Task: estimate the r²SCAN+rVV10 result for Be4SnS4 [P3m1].
Answer: cell volume per atom 16 Å³/atom

Q: What does r2SCAN meta-GGA give for Ir2SiO6 [P21]?
A: The cell volume per atom is 11 Å³/atom.

Q: What does r²SCAN+rVV10 give for Cs2CeF6 [C2/c]?
A: The cell volume per atom is 19 Å³/atom.

Q: What does r²SCAN+rVV10 give for Hg4InAsSe4 [R3m]?
A: The cell volume per atom is 29 Å³/atom.